monoclinic Br2V (space group C2/m) / rev-vdW-DF2 (remark: open d shells are described poorly without a U) / ω_max (no LO–TO splitting) 252 cm^-1 / ZPE 0.027 eV per atom / S_vib at 298 K per mole of formula units 112.4 J/(mol K)